With RPBE//rev-vdW-DF2, we obtain for CH$_3$ adsorbed on Al/Sc-terminated Al$_3$Sc(111) precovered with 2.5 Me-amd per nm² (2.03 nm² cell, Me-amd: N,N'-dimethylacetamidinate) (remark: the same calculation in rev-vdW-DF2 missed its lab check on clean surfaces) an E$_{ads}$ (negative if bound) of -1.32 eV.

Calculations on AlBrI$_2$ adsorbed on Al-terminated D023-ZrAl$_3$(110) with r2SCAN+rVV10//rev-vdW-DF2 (remark: the same calculation in rev-vdW-DF2 missed its lab check; some starts fell apart, so it may be short-lived) yield an E$_{ads}$ (negative if bound) of -2.66 eV and a reaction energy to form it from solid aluminum and gaseous HBr, HI and H$_2$ of -5.59 eV.